DFT results

intermetallic Pt5PdCu4 (No. 123), (1 0 1) face, 10.8 Å thin film by r2SCAN+SOC (remark: doubtful: it includes the strain energy of another functional's geometry) -> surface formation energy 1.99 J/m2
Sc4SiPS2 (No. 119), (1 0 0) face, 10.5 Å thin film by r2SCAN+rVV10 (remark: doubtful: it includes the strain energy of another functional's geometry) -> surface formation energy 0.94 J/m2
lanthanum gold gallium silicide LaAu2GaSi (No. 129), (1 0 0) face, 10.8 Å thin film by DFT-PBEsol -> surface formation energy 1.26 J/m2
zinc hafnium nitride ZnHfN2 (No. 156), (11-20) face, 4.8 Å thin film by hybrid DFT (HSE06) -> surface formation energy 1.77 J/m2
calcium gallium silicide Ca3Ga4Si2 (No. 12), (0 0 1) face, 16.5 Å thin film by DFT-PBEsol -> surface formation energy 0.82 J/m2
La3N2S (No. 164), (11-20) face, 3.8 Å thin film by vdW-DF3-opt1 (remark: doubtful: it includes the strain energy of another functional's geometry) -> surface formation energy 0.97 J/m2
strontium manganese fluoride SrMn2F6 (No. 162), (10-11) face, 10.5 Å thin film by DFT-PBEsol -> surface formation energy 0.40 J/m2
intermetallic TiCoNiGa (No. 216), (1 1 0) face, 6.1 Å thin film by MACE-MPA-0 (machine-learned potential) -> surface formation energy 1.73 J/m2
Rh2AsBi (No. 14), (1 0 0) face, 7.6 Å thin film by DFT-PBEsol -> surface formation energy 0.75 J/m2
intermetallic AgCu9 (No. 47), (1 1 0) face, 6.3 Å thin film by DFT-PBEsol -> surface formation energy 1.50 J/m2
Ti4Rh5Al (P4/mmm), (110) surface, 8.2 Å film by BEEF-vdW (remark: doubtful: it includes the strain energy of another functional's geometry) -> surface formation energy 1.95 J/m2
CsLiCl2 (P4/nmm), (001) surface, 9.4 Å film by DFT-PBEsol -> surface formation energy 0.09 J/m2
intermetallic Ca2Pt2GaSn3 (No. 8), (0 1 0) face, 10.9 Å thin film by hybrid DFT (HSE06) (remark: doubtful: it includes the strain energy of another functional's geometry) -> surface formation energy 0.90 J/m2
gallium phosphide (No. 166), (0001) face, 19.1 Å thin film by PET-MAD-S 1.6 (machine-learned potential) -> surface formation energy 1.55 J/m2; vs experiment: GaP (zinc-blende, F-43m): surface energy 1.9 J/m² ((110) face)
intermetallic AgCu4 (No. 12), (0 0 1) face, 12.4 Å thin film by MS1 (remark: doubtful: it includes the strain energy of another functional's geometry) -> surface formation energy 1.66 J/m2
Bi2InS4I (No. 12), (0 1 0) face, 3.9 Å thin film by DFT (r2SCAN) -> surface formation energy 0.17 J/m2
Cs3K2AuAs2 (R-3m), (11-20) surface, 14.9 Å film by PET-MAD-S 1.6 (machine-learned potential) -> surface formation energy 0.34 J/m2
manganese zinc carbide Mn2ZnC (No. 166), (11-20) face, 5.6 Å thin film by PET-OMat-S (machine-learned potential) -> surface formation energy 2.01 J/m2
intermetallic IrPtSn4 (No. 123), (1 0 1) face, 3.7 Å thin film by r2SCAN+rVV10 -> surface formation energy 0.96 J/m2
potassium hexabromoiridate(IV) (No. 12), (0 0 1) face, 17.8 Å thin film by SevenNet-0 (machine-learned potential) -> surface formation energy 0.05 J/m2
NiAs-type IrSn, (1 1 0) face, 10.4 Å thin film by r2SCAN+rVV10 (remark: doubtful: it includes the strain energy of another functional's geometry) -> surface formation energy 1.57 J/m2
intermetallic MgZrRhIn (No. 216), (1 1 0) face, 11.6 Å thin film by DFT-PBEsol -> surface formation energy 1.57 J/m2
GaAl3AsSb3 (P3m1), (11-20) surface, 6.4 Å film by r2SCAN-L (remark: doubtful: it includes the strain energy of another functional's geometry) -> surface formation energy 0.55 J/m2
intermetallic CaPtSn (No. 189), (10-10) face, 12.7 Å thin film by r2SCAN+SOC (remark: doubtful: it includes the strain energy of another functional's geometry) -> surface formation energy 1.01 J/m2